Calculated properties

1. Na3Ce2SmS6 [C2/m]: r²SCAN shifted to the HSE06 gap (remark: 4f levels left out) lowest photon energy with direct absorption coefficient α_dir ≥ 1 μm⁻¹ 2.92 eV, calculated optical absorption onset relative to E_g 0.06 eV, lowest photon energy with direct absorption coefficient α_dir ≥ 10 μm⁻¹ 5.37 eV, optical absorption coefficient for vertical transitions at a wavelength of 589 nm 0.00 per μm, theoretical maximum power conversion efficiency of a 0.5 μm thick solar cell from direct absorption 4.9 %
2. francium potassium yttrium fluoride (Fr2KYF6) [Fm-3m, #225]: HSE calculated band-gap energy 8.3 eV